Computed values

With GGA-PBEsol, we obtain for tetragonal AgCuIn4 (I422, No. 97) a near-Fermi-level density of states (DOS, window half-width ≈ 0.2 eV) of 0.383 states/eV per atom.